crystal & space group & case & experiment & theory & calculated energy gap [eV] \\
\hline
ZnAg2La3 & #123 & (110) face, film 10.6 angstroms in thickness & - & r2SCAN+SOC & 0.00 \\
RhMnHf2 & #123 & - & - & PBEsol+SOC & 0.00 \\
CoGeO3 & C2/c & (001) surface, 4.9 Å film & - & r2SCAN meta-GGA & 1.55 \\
CrRbSe2 & #160 & (11-20) face, film 3.8 angstroms in thickness & - & HSE06 hybrid DFT & 0.00 \\
PbCoLaGeSi & #44 & - & - & AM05 & 0.00 \\
Sn3Ni & #176 & (0001) face, film 7.9 angstroms in thickness & - & HSE06 hybrid DFT & 0.00 \\
BaGeAs & #187 & (11-20) face, film 18.3 angstroms in thickness & - & DFT (PBEsol) & 0.00 \\
AgAlO2 & Pna21 & - & band gap = 2.95 eV (orthorhombic β) & HISS+SOC & 3.20 \\